Simulation summary

According to PET-OMat-S (machine-learned potential), Hf<sub>5</sub>Co<sub>4</sub>Ge in No. 123 has an average volume per atom of 16 A^3/atom.
According to r²SCAN, Mg5SSeTe3 in R3m has a directionally averaged hole effective mass (harmonic mean) of 0.559 m₀.
At the MS1 level, In<sub>3</sub>BN<sub>2</sub>P<sub>2</sub> in No. 156 (-3.6% biaxial strain in the (0001) plane) shows a near-Fermi-level density of states (DOS, window half-width ≈ 0.2 eV) of 0.131 states/eV per atom, a strain-induced change in total energy of 28.48 meV per atom and an average in-plane normal stress (+ tensile, − compressive) of -7.249 GPa.
At the r²SCAN level, Gd<sub>3</sub>HfO in No. 115 shows a B<sub>0</sub> of 68 GPa.
At the LDA level, GaSeS in No. 1 shows a directionally averaged hole effective mass (harmonic mean) of 1.595 m₀.
At the PET-OMAD-S (machine-learned potential) level, CaAuAs in I41md shows an average volume per atom of 23 A^3/atom.
According to r²SCAN, NpH3 in P-3m1 (+3.6% biaxial strain in the (0001) plane, other dimensions held) has a near-Fermi-level density of states (DOS, window half-width ≈ 0.4 eV) of 0.546 states/eV per atom, a strain-induced change in total energy of 17.14 meV per atom and an average in-plane normal stress (+ tensile, − compressive) of 6.590 GPa.
According to r²SCAN, Li4Zn3 in I4/mmm (on the lattice of Ag4Zn3) has an average nearest-neighbor distance ⟨d<sub>NN</sub>⟩ of 2.669 Å and an average nearest-neighbor distance at the 13-coordinate Li site of 2.919 Å.